r²SCAN+rVV10 predicts that a (001) slab of C8H6Br2Cl2CuN4 (space group P21/c) (H (out of NH) termination above C, N (out of NH), H, C, C, Cl, NBr, C, CuH2, C, NBr, Cl, C, C, H, NH, C, C, NH and H) has an E_surf of 0.2 J m⁻².